With DFT-r2SCAN, we obtain for C$_{i}$-N$_{C}$ in carbon in Fd$\bar{3}$m (in its lowest form at each charge) a lowest principal value of the elastic dipole (positive if it expands the crystal) (charge +1, Fermi level at the valence band top) of 8.4 eV, a middle principal value of the elastic dipole (positive if it expands the crystal) (charge +1, Fermi level at the valence band top) of 19.8 eV and a highest principal value of the elastic dipole (positive if it expands the crystal) (charge +1, Fermi level at the valence band top) of 56.5 eV.
With DFT-r2SCAN, we obtain for V$_{N}$-C$_{N}$ in aluminium nitride (in its lowest form at each charge) (remark: not checked against measurements) a lowest principal value of the elastic dipole (positive if it expands the crystal) (charge 0) of 1.4 eV, a middle principal value of the elastic dipole (positive if it expands the crystal) (charge 0) of 4.3 eV and a highest principal value of the elastic dipole (positive if it expands the crystal) (charge 0) of 5.9 eV.
Calculations on a B$_{C}$ center in 4H-carborundum (in its lowest form at each charge) with DFT-HSE06 (remark: not checked against measurements) yield a lowest principal value of the elastic dipole (positive if it expands the crystal) (charge -1, Fermi level at the valence band top) of 6.3 eV, a middle principal value of the elastic dipole (positive if it expands the crystal) (charge -1, Fermi level at the valence band top) of 6.3 eV and a highest principal value of the elastic dipole (positive if it expands the crystal) (charge -1, Fermi level at the valence band top) of 10.2 eV.
With DFT-r2SCAN, we obtain for Mo on Ga's site in wurtzite GaN in P63mc (in its lowest form at each charge) (remark: not checked against measurements) a lowest principal value of the elastic dipole (positive if it expands the crystal) (charge +2, Fermi level at the valence band top) of 1.6 eV, a middle principal value of the elastic dipole (positive if it expands the crystal) (charge +2, Fermi level at the valence band top) of 9.6 eV and a highest principal value of the elastic dipole (positive if it expands the crystal) (charge +2, Fermi level at the valence band top) of 11.0 eV.
With DFT-r2SCAN, we obtain for C on Si's site next to Ga on Si's site in diamond cubic Si in Fd-3m (in its lowest form at each charge) a lowest principal value of the elastic dipole (positive if it expands the crystal) (charge -1, Fermi level at the valence band top) of -13.5 eV, a middle principal value of the elastic dipole (positive if it expands the crystal) (charge -1, Fermi level at the valence band top) of -13.5 eV and a highest principal value of the elastic dipole (positive if it expands the crystal) (charge -1, Fermi level at the valence band top) of -12.3 eV.
With HSEsol, we obtain for an Y$_{Ge}$ center in rutile germanium oxide in P4$_2$/mnm (in its lowest form at each charge) (remark: the supercell may bias an open shell's anisotropy; not checked against measurements) a lowest principal value of the elastic dipole (positive if it expands the crystal) (charge +1, Fermi level at the valence band top) of 24.6 eV, a middle principal value of the elastic dipole (positive if it expands the crystal) (charge +1, Fermi level at the valence band top) of 26.0 eV and a highest principal value of the elastic dipole (positive if it expands the crystal) (charge +1, Fermi level at the valence band top) of 37.1 eV.
Calculations on V$_{In}$-Ga$_{Zn}$ in indium gallium zinc oxide in P2/m (with its cations ordered, in its lowest form at each charge) with DFT-HSE06 (remark: not checked against measurements) yield a lowest principal value of the elastic dipole (positive if it expands the crystal) (charge -2, Fermi level at the valence band top) of -3.4 eV, a middle principal value of the elastic dipole (positive if it expands the crystal) (charge -2, Fermi level at the valence band top) of -0.5 eV and a highest principal value of the elastic dipole (positive if it expands the crystal) (charge -2, Fermi level at the valence band top) of 0.1 eV.
With DD-r2SCAN, we obtain for C$_{O}$-Al$_{In}$ in cubic indium sesquioxide (in its lowest form at each charge) (remark: not checked against measurements) a lowest principal value of the elastic dipole (positive if it expands the crystal) (charge +2, Fermi level at the valence band top) of 0.4 eV, a middle principal value of the elastic dipole (positive if it expands the crystal) (charge +2, Fermi level at the valence band top) of 8.4 eV and a highest principal value of the elastic dipole (positive if it expands the crystal) (charge +2, Fermi level at the valence band top) of 18.1 eV.
Calculations on V$_{O}$-Al$_{La}$ in hexagonal lanthanum(III) oxide in P$\bar{3}$m1 (in its lowest form at each charge) with DFT-r2SCAN (remark: not checked against measurements) yield a lowest principal value of the elastic dipole (positive if it expands the crystal) (charge 0) of -8.4 eV, a middle principal value of the elastic dipole (positive if it expands the crystal) (charge 0) of -7.6 eV and a highest principal value of the elastic dipole (positive if it expands the crystal) (charge 0) of 2.4 eV.
Calculations on Si$_{Ga}$-N$_{O}$ in monoclinic gallia (in its lowest form at each charge) with DFT-HSE06 (remark: not checked against measurements) yield a lowest principal value of the elastic dipole (positive if it expands the crystal) (charge 0) of -5.9 eV, a middle principal value of the elastic dipole (positive if it expands the crystal) (charge 0) of -5.4 eV and a highest principal value of the elastic dipole (positive if it expands the crystal) (charge 0) of -1.1 eV.
Calculations on an Ag$_{i}$ center in beta-trisilicon tetranitride (in the lowest form on its migration path) with DFT-PBEsol (remark: not checked against measurements) yield a lowest principal value of the elastic dipole (positive if it expands the crystal) (charge +1, Fermi level at the valence band top) of 2.2 eV, a middle principal value of the elastic dipole (positive if it expands the crystal) (charge +1, Fermi level at the valence band top) of 7.1 eV and a highest principal value of the elastic dipole (positive if it expands the crystal) (charge +1, Fermi level at the valence band top) of 7.1 eV.
With DFT-PBEsol, we obtain for V$_{Co}$-Mo$_{Co}$ in fluorite-type cobalt disilicide in Fm$\bar{3}$m (in the lowest form on its migration path) (remark: not checked against measurements) a lowest principal value of the elastic dipole (positive if it expands the crystal) of 3.0 eV, a middle principal value of the elastic dipole (positive if it expands the crystal) of 7.5 eV and a highest principal value of the elastic dipole (positive if it expands the crystal) of 8.0 eV.
With RPBE, we obtain for Ge on Ir's site next to a vacancy of Ir in fcc Ir in Fm-3m (in the lowest form on its migration path) (remark: the same calculation in PBEsol missed its lab check) a lowest principal value of the elastic dipole (positive if it expands the crystal) of -10.3 eV, a middle principal value of the elastic dipole (positive if it expands the crystal) of -9.0 eV and a highest principal value of the elastic dipole (positive if it expands the crystal) of -8.7 eV.
Calculations on C$_{O}$-Al$_{Zr}$ in hafnium zirconate in Pc (an ordered alloy, in its lowest form at each charge) with DD-r2SCAN (remark: the supercell may bias an open shell's anisotropy; not checked against measurements) yield a lowest principal value of the elastic dipole (positive if it expands the crystal) (charge 0) of -0.5 eV, a middle principal value of the elastic dipole (positive if it expands the crystal) (charge 0) of 4.8 eV and a highest principal value of the elastic dipole (positive if it expands the crystal) (charge 0) of 12.3 eV.
Calculations on C$_{Al}$-C$_{Al}$ in alpha-aluminium oxide (in its lowest form at each charge) with HSEsol (remark: the supercell may bias an open shell's anisotropy; not checked against measurements) yield a lowest principal value of the elastic dipole (positive if it expands the crystal) (charge +3, Fermi level at the valence band top) of -11.2 eV, a middle principal value of the elastic dipole (positive if it expands the crystal) (charge +3, Fermi level at the valence band top) of -5.9 eV and a highest principal value of the elastic dipole (positive if it expands the crystal) (charge +3, Fermi level at the valence band top) of 36.8 eV.
Calculations on Si$_{Ga}$-O$_{P}$ in gallium(III) phosphide (in its lowest form at each charge) with DFT-HSE06 (remark: not checked against measurements) yield a lowest principal value of the elastic dipole (positive if it expands the crystal) (charge 0) of -16.5 eV, a middle principal value of the elastic dipole (positive if it expands the crystal) (charge 0) of -13.2 eV and a highest principal value of the elastic dipole (positive if it expands the crystal) (charge 0) of 0.8 eV.
Calculations on C on Si's site next to a vacancy of O in α-quartz SiO2 in P3221 (in its lowest form at each charge) with DD-r2SCAN (remark: depends on the cell's size; not checked against measurements) yield a lowest principal value of the elastic dipole (positive if it expands the crystal) (charge -2, Fermi level at the valence band top) of -16.8 eV, a middle principal value of the elastic dipole (positive if it expands the crystal) (charge -2, Fermi level at the valence band top) of -2.5 eV and a highest principal value of the elastic dipole (positive if it expands the crystal) (charge -2, Fermi level at the valence band top) of 12.4 eV.
Calculations on a N$_{O}$ center in monoclinic zirconium oxide (in its lowest form at each charge) with DFT-r2SCAN (remark: the supercell may bias an open shell's anisotropy; not checked against measurements) yield a lowest principal value of the elastic dipole (positive if it expands the crystal) (charge +4, Fermi level at the valence band top) of 2.7 eV, a middle principal value of the elastic dipole (positive if it expands the crystal) (charge +4, Fermi level at the valence band top) of 11.2 eV and a highest principal value of the elastic dipole (positive if it expands the crystal) (charge +4, Fermi level at the valence band top) of 17.1 eV.
With DFT-HSE06, we obtain for a Zr$_{i}$ center in germanium (in the lowest form on its migration path) (remark: the same calculation in r2SCAN missed its lab check) a lowest principal value of the elastic dipole (positive if it expands the crystal) (charge +2, Fermi level at the valence band top) of 9.9 eV, a middle principal value of the elastic dipole (positive if it expands the crystal) (charge +2, Fermi level at the valence band top) of 9.9 eV and a highest principal value of the elastic dipole (positive if it expands the crystal) (charge +2, Fermi level at the valence band top) of 12.3 eV.
With DFT-PBEsol, we obtain for Zr on Mo's site in α-MoSi2 in I4/mmm (remark: not checked against measurements) a lowest principal value of the elastic dipole (positive if it expands the crystal) of 8.3 eV, a middle principal value of the elastic dipole (positive if it expands the crystal) of 8.3 eV and a highest principal value of the elastic dipole (positive if it expands the crystal) of 16.3 eV.
With DFT-r2SCAN, we obtain for N$_{O}$-N$_{O}$ in rutile stannic oxide (in its lowest form at each charge) (remark: the supercell may bias an open shell's anisotropy; not checked against measurements) a lowest principal value of the elastic dipole (positive if it expands the crystal) (charge -1, Fermi level at the valence band top) of 5.3 eV, a middle principal value of the elastic dipole (positive if it expands the crystal) (charge -1, Fermi level at the valence band top) of 8.6 eV and a highest principal value of the elastic dipole (positive if it expands the crystal) (charge -1, Fermi level at the valence band top) of 8.7 eV.
Calculations on a H$_{i}$ center in ferroelectric orthorhombic hafnium dioxide (in the lowest form on its migration path) with DFT-HSE06 (remark: not checked against measurements) yield a lowest principal value of the elastic dipole (positive if it expands the crystal) (charge -1, Fermi level at the valence band top) of -1.0 eV, a middle principal value of the elastic dipole (positive if it expands the crystal) (charge -1, Fermi level at the valence band top) of 6.5 eV and a highest principal value of the elastic dipole (positive if it expands the crystal) (charge -1, Fermi level at the valence band top) of 8.8 eV.
With DFT-r2SCAN, we obtain for a C$_{N}$ center in c-boron nitride (in its lowest form at each charge) (remark: not checked against measurements) a lowest principal value of the elastic dipole (positive if it expands the crystal) (charge +1, Fermi level at the valence band top) of 4.8 eV, a middle principal value of the elastic dipole (positive if it expands the crystal) (charge +1, Fermi level at the valence band top) of 8.1 eV and a highest principal value of the elastic dipole (positive if it expands the crystal) (charge +1, Fermi level at the valence band top) of 8.1 eV.
Calculations on a B$_{As}$ center in gallium(III) arsenide (in its lowest form at each charge) with DFT-HSE06 yield a lowest principal value of the elastic dipole (positive if it expands the crystal) (charge 0) of -16.0 eV, a middle principal value of the elastic dipole (positive if it expands the crystal) (charge 0) of -4.3 eV and a highest principal value of the elastic dipole (positive if it expands the crystal) (charge 0) of -4.3 eV.
With DFT-r2SCAN, we obtain for V$_{O}$-Cl$_{O}$ in hafnium orthosilicate in I4$_1$/amd (in the lowest form on its migration path) (remark: a rival form or path lies close; not checked against measurements) a lowest principal value of the elastic dipole (positive if it expands the crystal) (charge +3, Fermi level at the valence band top) of 4.5 eV, a middle principal value of the elastic dipole (positive if it expands the crystal) (charge +3, Fermi level at the valence band top) of 16.9 eV and a highest principal value of the elastic dipole (positive if it expands the crystal) (charge +3, Fermi level at the valence band top) of 22.7 eV.
With DFT-r2SCAN, we obtain for V$_{Zn}$-F$_{O}$ in zinc(II) oxide (in its lowest form at each charge) (remark: not checked against measurements) a lowest principal value of the elastic dipole (positive if it expands the crystal) (charge -1, Fermi level at the valence band top) of 1.1 eV, a middle principal value of the elastic dipole (positive if it expands the crystal) (charge -1, Fermi level at the valence band top) of 1.5 eV and a highest principal value of the elastic dipole (positive if it expands the crystal) (charge -1, Fermi level at the valence band top) of 2.5 eV.